Calculated properties

At the AM05+SOC level, hexagonal PdMn5 [P-62m] shows a density of electronic states g(E) within roughly 0.2 eV on either side of the Fermi level of 1.379 states/eV per atom. At the r2SCAN meta-GGA level, tetragonal PdTiSi [P4/nmm] shows a density of electronic states g(E) within roughly 0.2 eV on either side of the Fermi level of 0.757 states/eV per atom. At the BEEF-vdW level, tetragonal Ni3IrCa2P4 [P-4m2] shows a density of electronic states g(E) within roughly 0.2 eV on either side of the Fermi level of 0.571 states/eV per atom. According to r2SCAN meta-GGA, tetragonal Pb2La4O [I4/mmm] (remark: doubtful: the average over energy may be far from the value at the Fermi level itself, and can even change the other way) has a density of electronic states g(E) within roughly 0.2 eV on either side of the Fermi level of 1.174 states/eV per atom.